Simulation summary

crystal & space group & system & functional & remark & result \\
\hline
K$_2$ThMo$_3$O$_{12}$ & C2/c, no. 15 & - & r2SCAN & - & κ$_{lat}$ along the a axis at 300 K from the phonon Boltzmann equation in r2SCAN 0.90 W/m-K; lattice thermal cond. κ$_{latt}$ ∥ b (T = 300 K, r2SCAN, Boltzmann eq.) 0.75 W/m-K; κ$_{ph}$ ∥ c (300 K, BTE, r2SCAN) 1.41 W/m-K; phonon mean free path at 50% cumulative lattice thermal conductivity at 300 K (BTE, r2SCAN) 7.2 nm; Tr(κ$_L$)/3 of the isotopically pure material at 300 K (BTE, r2SCAN functional) 0.99 W/m-K; r2SCAN BTE 4ph share of heat-carrying phonon scattering at T = 300 K 17.8 % \\
Cs$_2$GeTe$_4$ & Pnma, no. 62 & - & Boltzmann equation in r²SCAN & - & relative coherence contribution to the lattice thermal conductivity at 300 K (BTE, r2SCAN) 26.82 %; κ$_L$ anisotropy (max/min) at 300 K from the r²SCAN phonon BTE 2.02; lowest principal lattice thermal conductivity at 300 K from the phonon Boltzmann equation with r2SCAN force constants 0.23 W/m-K; r2SCAN BTE mode-averaged phonon linewidth normalized by frequency at 300 K 3.87 %; lattice thermal conductivity (κ$_{xx}$ + κ$_{yy}$ + κ$_{zz}$)/3 at 300 K in r2SCAN 0.338 W/m-K \\
wurtzite-derived Zn$_2$PN$_3$ & - & - & HSE06 & - & N$_v$*K* (electrons, HSE06) 1; HSE06 electron effective mass along the lightest direction 0.32 m_0; largest principal electron effective mass (HSE06) 0.39 m_0; minimum same-k energy spacing from the lowest conduction band to the next near the conduction band minimum in HSE06 1.89 eV; assured electron complexity factor (HSE06) 1; assured DOS mass m$_d$* for electrons from HSE06 0.34 m_0 \\
Co2Ga2Ge & P-3m1 & - & r²SCAN+rVV10, from the Fermi surface & - & average Drude plasma frequency 4.75 eV \\
Sr$_2$CaBN$_3$ & P4/mmm, no. 123 & - & perturbation theory (r²SCAN) & - & AMSET input high-frequency relative permittivity 5.0 \\
Sc$_2$NS & P6$_3$/mmc, no. 194 & - & phonons alone in r²SCAN, at 300 K & - & electron mean free path λ at 300 K (r2SCAN, with any SOC correction) 5.9 nm; phonon-limited electrical resistivity at 300 K 26.87 μΩ cm \\
Sc$_4$NiRh & I422, no. 97 & (111) facet & r2SCAN & - & surface energy per unit area 1.50 J m-2 \\
TiMoN$_2$ & Pmmn, no. 59 & - & r2SCAN & - & net magnetic moment μ 0.00 μB/atom \\
Mn$_3$Ta$_2$O$_8$ & I4$_1$/a, no. 88 & - & r²SCAN+U, with HSE06's ε∞ & - & highest optical phonon frequency for q → 0 including the nonanalytic term 875 cm^-1; zero-frequency birefringence 1.17 \\
CsPrS$_2$ & P6$_3$/mmc, no. 194 & - & HSE06 & 4f levels left out & calculated band gap 3.08 eV \\
RbZnPO$_4$ & P2$_1$, no. 4 & - & r2SCAN & - & net magnetic moment μ 0.00 μB/atom \\
Li2CaSiO4 & I-42m & - & a model fitted to full electron-phonon transport (PBEsol, on bands fitted to HSE06's) & - & peak directionally averaged thermoelectric power factor for electrons, predicted by a model fit to full matrix elements 2.2 μW/(cm K²) \\